{"formula": "C13H13AgN2O2S", "sg": "P-1, No. 2", "xc": "HSE06", "theoretical direct band gap [eV]": 3.93, "bandgap calculated with spin–orbit coupling (SOC) [eV]": 3.60}
{"formula": "SrPd4In6", "sg": "I-42m, No. 121", "xc": "r2SCAN", "colour parameter L*": 82, "CIE 1976 a* coordinate": -3, "CIELAB yellow-blue coordinate b*": 1, "CIE 1976 a,b chroma": 3}
{"formula": "KBeInF6", "sg": "P2_1/m, No. 11", "xc": "r2SCAN", "magnitude of CQ(Be) [MHz]": 0.215, "Be NQR frequency ν_NQR (highest line) [MHz]": 0.124, "In-site Vzz [×10²¹ V/m²]": 5.06, "asymmetry parameter of the electric field gradient at In": 0.81, "magnitude of CQ(In) [MHz]": 94.4, "In NQR frequency ν_NQR (highest line) [MHz]": 14.9}
{"formula": "SrAg(CO3)2", "sg": "C2/c", "xc": "r2SCAN", "C-site Vzz [×10²¹ V/m²]": 2.96, "asymmetry parameter of the electric field gradient at C": 0.14}
{"formula": "KSn2(AsO4)3", "sg": "R-3c", "xc": "r2SCAN", "K-site Vzz [×10²¹ V/m²]": -3.48, "asymmetry parameter of the electric field gradient at K": 0.00, "magnitude of CQ(K) [MHz]": 5.08, "K NQR frequency ν_NQR (highest line) [MHz]": 2.54, "Sn-site Vzz [×10²¹ V/m²]": -0.79, "asymmetry parameter of the electric field gradient at Sn": 0.00}
{"formula": "Tl2Pb2TeO6", "sg": "C2/m, No. 12", "xc": "r2SCAN + spin-orbit coupling", "r2SCAN Eg w/ SOC [eV]": 1.91}
{"formula": "K2NaIrF6", "sg": "Fm-3m, No. 225", "xc": "r2SCAN shifted to the HSE06 gap", "lowest photon energy with direct absorption coefficient α_dir ≥ 10 μm⁻¹ [eV]": 8.98, "coefficient of direct absorption for 589 nm light [per μm]": 0.00, "theoretical maximum power conversion efficiency of a 0.5 μm thick solar cell from direct absorption [%]": 0.0}
{"formula": "RbSrBeCl5", "sg": "C2/c, No. 15", "xc": "r2SCAN+rVV10 shifted to the HSE06 gap", "n∞": 1.60, "high-frequency dielectric constant": 2.57, "n at 589 nm": 1.62, "static electronic birefringence": 0.018, "refractive-index anisotropy at 589 nm": 0.019, "Abbe number": 51}
{"formula": "Cd2PdPuO6", "sg": "C2/m, No. 12", "xc": "r2SCAN", "formation enthalpy [eV per atom]": -1.68}
{"formula": "Tl4ScPu3S8", "sg": "R-3m, No. 166", "xc": "r2SCAN+rVV10", "formation enthalpy [eV per atom]": -1.53}
{"formula": "SrLaO2At", "sg": "P2_1/m, No. 11", "xc": "r2SCAN+rVV10 shifted to the HSE06 gap", "lowest photon energy with direct absorption coefficient α_dir ≥ 1 μm⁻¹ [eV]": 4.14, "theoretical absorption onset relative to the band gap [eV]": 0.07, "lowest photon energy with direct absorption coefficient α_dir ≥ 10 μm⁻¹ [eV]": 5.00, "coefficient of direct absorption for 589 nm light [per μm]": 0.00, "theoretical maximum power conversion efficiency of a 0.5 μm thick solar cell from direct absorption [%]": 0.0}
{"formula": "InCm2SbO7", "sg": "Imma, No. 74", "xc": "r2SCAN", "In-site Vzz [×10²¹ V/m²]": 9.77, "asymmetry parameter of the electric field gradient at In": 0.93, "magnitude of CQ(In) [MHz]": 182, "In NQR frequency ν_NQR (highest line) [MHz]": 28.2, "Sb-site Vzz [×10²¹ V/m²]": 11.8, "asymmetry parameter of the electric field gradient at Sb": 0.33}
{"formula": "Ca8ZnSn2", "sg": "C2/m", "xc": "r2SCAN", "remark": "metallic, and in good metals electrons carry most of the heat", "bulk-to-shear modulus ratio": 1.75, "P-wave velocity VP [km s⁻¹]": 4.01, "shear sound velocity [km s⁻¹]": 2.28, "mean sound velocity vm [km s⁻¹]": 2.54, "Debye temperature θD [K]": 236, "κL,min [W/mK]": 0.47}
{"formula": "La3MnInS7", "sg": "P63", "xc": "r2SCAN", "La 5d orbital occupancy per atom": 1.7, "La 4f orbital occupancy per atom": 0.2, "mean energy of the filled lanthanum 4f states measured from the valence band edge [eV]": -1.80, "Mn 3d orbital occupancy per atom": 5.3, "mean energy of the filled manganese 3d states measured from the valence band edge [eV]": -2.62, "In 5s orbital occupancy per atom": 0.9}
{"formula": "TlInGa2I4", "sg": "P2/m, No. 10", "xc": "r2SCAN+rVV10", "hull distance [meV atom⁻¹]": 111, "energy of cohesion [eV per atom]": 2.53, "density [g/cm³]": 5.32, "formation energy with SOC [eV per atom]": -0.392}
{"formula": "Sc6RuBi2", "sg": "P-62m, No. 189", "case": "99Ru nuclear gamma resonance (NGR) spectrum", "xc": "r2SCAN", "chemical isomer shift of Ru relative to ruthenium metal [mm/s]": 0.31, "Ru Mössbauer quadrupole coupling constant e²qQ [mm/s]": 0.71, "Ru-site Vzz [×10²¹ V/m²]": 9.11, "asymmetry parameter of the electric field gradient at Ru": 0.00}
{"formula": "TaCoRhGa", "sg": "F-43m, No. 216", "xc": "r2SCAN", "NN Co–Ga separation [angstrom]": 2.64, "NN Ta–Co separation [angstrom]": 2.64, "NN Ta–Rh separation [angstrom]": 2.64}
{"formula": "La2Cu3Ag", "sg": "Fmmm, No. 69", "xc": "r2SCAN", "width of the hyperbolic frequency range [eV]": 0.00, "avg. Im ε_inter for λ from 800 to 2500 nm": 43}
{"formula": "NiTi3Te6", "sg": "R-3, No. 148", "xc": "r2SCAN", "magnitude of ms(Ni) with SOC [μB]": 0.73, "total spin mag. moment incl. SO coupling [μB per formula unit]": 0.31}
{"formula": "Eu2MnH6", "sg": "Fm-3m, No. 225", "xc": "r2SCAN", "magnitude of CQ(Mn) [MHz]": 45.4, "Mn NQR frequency ν_NQR (highest line) [MHz]": 13.6, "H-site Vzz [×10²¹ V/m²]": 0.65, "asymmetry parameter of the electric field gradient at H": 0.10, "magnitude of CQ(H) [MHz]": 0.045, "H NQR frequency ν_NQR (highest line) [MHz]": 0.035}
{"formula": "Ni6SnSb", "sg": "P4/mmm, No. 123", "xc": "r2SCAN", "modulus of rigidity (G) [GPa]": 84.8, "modulus of elasticity in tension [GPa]": 221, "Poisson ratio (ν)": 0.30, "density [g/cm³]": 9.81, "hydrostatic bulk modulus [GPa]": 188, "A^U": 0.12}
{"formula": "ScMo5", "sg": "Cmmm", "xc": "r2SCAN", "modulus of rigidity (G) [GPa]": 95.2, "modulus of elasticity in tension [GPa]": 248, "Poisson ratio (ν)": 0.30, "density [g/cm³]": 8.96, "hydrostatic bulk modulus [GPa]": 211, "A^U": 0.36}
{"formula": "CuSc6I10", "sg": "P-1, No. 2", "xc": "r2SCAN+rVV10", "DOS(EF) (with SOC) [per eV per atom]": 0.50}
{"formula": "Ba3RhN3", "sg": "P6_3/m, No. 176", "xc": "r2SCAN", "Ba-site Vzz [×10²¹ V/m²]": 16.0, "asymmetry parameter of the electric field gradient at Ba": 0.07, "magnitude of CQ(Ba) [MHz]": 91.1, "Ba NQR frequency ν_NQR (highest line) [MHz]": 45.6, "Rh-site Vzz [×10²¹ V/m²]": -12.2, "asymmetry parameter of the electric field gradient at Rh": 0.00}